Simulation summary

Task: estimate the DFT (PBEsol) result for Ba2PdLi3Ga4 in P-4m2.
Answer: mean density of states in a window of roughly ±0.2 eV centred on E_F 0.690 states/eV per atom

Q: What does DFT (r2SCAN) give for Ag7 Au2 Sn3 in P3m1 (using the Ag7Cu2Sn3 cell parameters)?
A: The computed band gap E_g is 0.00 eV.